## SrPd3P2 in C2/m
r2SCAN meta-GGA results
formation energy per atom: -0.82 eV per atom

## Ag4(SeO4)Te in P213, (100) surface
r2SCAN meta-GGA results
surface energy: 0.32 J/m2

## AlSe3Si in P-31m, #162
r2SCAN meta-GGA results
G-modulus: 16 GPa
Young modulus: 41 GPa

## Au11V6O26 in P-1
r2SCAN+U results
mass density: 7.63 g/cc
decomposition energy ΔEd (compound minus competing phases): 129 meV/atom
density of states at the Fermi energy: 0.13 per eV per atom

## Ag2MnO8RaV2 in P-3, #147
r2SCAN+U results
G-modulus: 32 GPa
Young modulus: 85 GPa

## MgO4Te in P21/c, #14
r2SCAN meta-GGA results
G-modulus: 97 GPa
Young modulus: 238 GPa

## CaN3Ti2 in Immm, #71
anisotropic Eliashberg theory in r2SCAN results
r2SCAN superconducting critical temperature from the anisotropic Eliashberg equations: 1.9 K

## Cd4GeS6 in Cc, #9
AMSET without the carriers' screening of phonons (r2SCAN's bands fitted to HSE06's, with spin-orbit coupling) results
μn at 300 K from AMSET: 89 cm²/(V s)
n-type PF_max at 300 K calculated with AMSET: 1.7 μW/(cm K²)
n-type Seebeck coefficient S (10¹⁹ cm⁻³, 300 K, AMSET): -129 μV K⁻¹
maximum n-type thermoelectric figure of merit at 300 K for an assumed κL: 0.05
second-best-axis μn at 300 K computed with AMSET: 85 cm²/(V s)
polar optical phonon scattering rate of electrons in the pure crystal at 300 K: 83.0 per ps

## anosovite-type N5Ta3
HSE06 hybrid DFT results
calculated band gap: 2.27 eV

## Zn3CrN4 in Pmn21
r2SCAN meta-GGA results
formation energy per atom: -0.27 eV per atom

## LiNb2O5 in Cmcm
r2SCAN meta-GGA results
magnetic moment: 0.00 μB per atom

## Ag2BeSiTe4 in I-42m
r2SCAN meta-GGA results
magnetic moment: 0.00 μB per atom

## ClSSr in Immm, #71
phonons at Γ and the response to a field (r2SCAN+U) results
static dielectric constant used in AMSET: 6.5
effective energy of the polar optical phonons: 29 meV

## PdRuZr4 in P4/mcc, #124
r2SCAN meta-GGA results
formation energy per atom: -0.42 eV per atom

## IrN2 in P21/c, #14
r2SCAN meta-GGA results
EPC constant λ at a p-type doping level of 0.1 holes/atom (r2SCAN): 0.77
logarithmic average phonon frequency ω_log at 0.1 holes per atom in r2SCAN: 37.4 meV
Tc (anisotropic, r2SCAN, 0.1 holes/atom): 18.6 K
superconducting Tc at 0.1 holes/atom (r2SCAN): 17.2 K

## Al2Cu3Pd4 in P-3m1, #164
r2SCAN meta-GGA results
mass density: 9.25 g/cc
decomposition energy ΔEd (compound minus competing phases): 30 meV/atom
atomisation energy per atom: 4.46 eV per atom
density of states at the Fermi energy: 0.19 per eV per atom

## Cu2O11Ta4 in C2/c, #15
r2SCAN meta-GGA results
V/N: 12.3 Å3/atom

## SbSc5Se4 in R-3m, #166
r2SCAN+rVV10, from the optical spectrum results
plasma frequency ωp of the free electrons: 4.27 eV

## C2TeY2 in C2/c, #15
r2SCAN meta-GGA results
V/N: 20.2 Å3/atom

## Er3Ga8Rh3 in Immm, #71
phonons alone in r2SCAN, at 300 K results
electron mean free path λ at 300 K (r2SCAN, with any SOC correction): 3.7 nm
ρph(300 K) from r2SCAN with any SOC correction: 61.89 μΩ·cm

## Ag5CsTe4 in P2/c, #13
r2SCAN meta-GGA results
bulk elastic modulus: 31 GPa

## BaFeN2 in Cmce, #64
r2SCAN meta-GGA results
largest site-resolved magnetic moment: 2.51 Bohr magnetons
magnetisation μ0M: 0.00 T
min(E_non-FM) − EFM: -163 meV per magnetic atom

## Al5Ir in I4/mcm, #140
r2SCAN meta-GGA results
1/α at 30.4 nm (TDDFT): 57.7 nm
1/α at 58.4 nm (TDDFT): 37.5 nm
TDDFT reflectance at 30.4 nm: 0.27 %
TDDFT reflectance at 58.4 nm: 4.5 %

## Sc2RuAg3 in P4/mmm
r2SCAN meta-GGA results
mass density: 8.00 g/cc
decomposition energy ΔEd (compound minus competing phases): 13 meV/atom
atomisation energy per atom: 4.18 eV per atom
density of states at the Fermi energy: 0.34 per eV per atom

## Cu3Nb2O8 in P-1, #2, (010) face
r2SCAN meta-GGA results
surface energy: 0.89 J/m2

## Fe2Mo Laves phase, (10-13) face
r2SCAN meta-GGA results
surface energy: 2.69 J/m2

## AgCu3 in P4/nmm, #129
r2SCAN meta-GGA results
mass density: 9.59 g/cc
decomposition energy ΔEd (compound minus competing phases): 57 meV/atom
atomisation energy per atom: 3.58 eV per atom
density of states at the Fermi energy: 0.29 per eV per atom

## BErNiRh2 in P4/mmm, #123, (001) face, without spin polarization
r2SCAN meta-GGA results
surface energy: 2.31 J/m2

## B36CCa3Si9 in R3m, #160
r2SCAN, of the electrons alone, at long wavelengths results
optical birefringence: 0.070
optical refractive index: 2.963

## CoAl4 in Cmmm
r2SCAN meta-GGA results
RMS Fermi velocity vF,rms: 7.83 10⁵ m/s
ωp,a: 5.84 eV
ωp,b: 3.62 eV
ħω_p,c: 4.31 eV

## chalcopyrite MgP2Si in I-42d, #122
r2SCAN+rVV10 results
κL along the highest-κ direction at 300 K (r2SCAN, BTE): 25.84 W/m·K

## NiScZr2 in Cmcm, #63
r2SCAN meta-GGA results
RMS Fermi velocity vF,rms: 2.56 10⁵ m/s
ωp,a: 2.75 eV
ωp,b: 3.15 eV
ħω_p,c: 2.52 eV